LiSbSe2 (I4_1/amd) was studied in HSE06, where its calculated bandgap equals 0.00 eV.